At the r²SCAN level, Sc2TiPd4SbTe3 in P-42m shows a theoretical band gap of 0.00 eV. At the r2SCAN+U level, Ni2MnO4 in P-1 shows a theoretical band gap of 0.52 eV. At the r²SCAN level, monoclinic MnCoNaRbSe3 in P2_1/c shows a theoretical band gap of 0.83 eV. At the r²SCAN level, orthorhombic SnAlPtIrHf2Li2 in I2_12_12_1 shows a theoretical band gap of 1.33 eV. According to r2SCAN+rVV10, orthorhombic BeZnTe2 in Pna2_1 has a theoretical band gap of 2.30 eV. At the r²SCAN level, tetragonal Co2CuSe2 in P-4m2 shows a theoretical band gap of 0.00 eV. According to HSE06, monoclinic Tc3Pb2O8 in P2/m has a theoretical band gap of 1.98 eV. According to r2SCAN+rVV10, monoclinic ZnLa2S4 in P2_1/m has a theoretical band gap of 1.33 eV. At the HSE06 level, hexagonal Al2BeLiSb3 in P6_3 shows a theoretical band gap of 1.32 eV. According to HSE06, LiHfNiAl in F-43m has a theoretical band gap of 1.05 eV. At the r²SCAN level, trigonal Al2N in P3m1 shows a theoretical band gap of 0.00 eV. At the r2SCAN+rVV10 level, orthorhombic AlPS4 in I222 shows a theoretical band gap of 2.75 eV. At the r²SCAN level, orthorhombic Li2B3O4N in Cmc2_1 shows a theoretical band gap of 6.56 eV. At the r²SCAN level, hexagonal Cr4HfC5 in P6_3/mmc shows a theoretical band gap of 0.00 eV. According to r2SCAN+U, orthorhombic Co2CuO4 in Imma has a theoretical band gap of 0.00 eV. When Co2CuO4 (spinel, Fd-3m) is measured, the optical gap is 1.38 eV (powder, direct transition, 32 nm crystallites, diffuse reflectance). According to r²SCAN, monoclinic Al3Ga2O8 in C2/m has a theoretical band gap of 0.00 eV.